[SevenNet-0 (machine-learned potential)] O8PbSe2Tl2 [R-3m]: average volume per atom = 18 Å3/atom
[GGA-PBEsol] Fe3Mn2Sn3 [Pmmm], on the lattice of Mn2Fe3Ga3: density of states within about 0.2 eV of the Fermi energy = 0.751 states/eV per atom, spin polarization near the Fermi level = -47.82 %, highest spin moment of any atom = 2.245 μ_B
[rSCAN] AlMgPt2 [P4/mmm]: density of states within about 0.2 eV of the Fermi energy = 0.277 states/eV per atom, average Fermi velocity = 7.522 10⁵ m/s
[r²SCAN+rVV10] Au2Nb3V [C2/m]: average volume per atom = 17 Å3/atom